ThCr2Si2-type LaCo2Si2 in I4/mmm by HISS -> calculated E_gap 0.0 eV
MnIn2 in P4/mmm by PET-OMat-S (machine-learned potential) -> polycrystalline shear modulus in the Voigt-Reuss-Hill approximation 50.27 GPa, polycrystalline Young's modulus (Hill) 134.1 GPa, single-crystal elastic constant C11 199.3 GPa, single-crystal elastic constant C12 65.14 GPa, single-crystal elastic constant C13 103.2 GPa, single-crystal elastic constant C33 323.9 GPa
YScSb2 in R-3m by HSE06 -> calculated E_gap 0.0 eV
ordered Sr0.5Ca0.5O2 in C2 by r2SCAN -> electron effective mass m* 1.16 m_e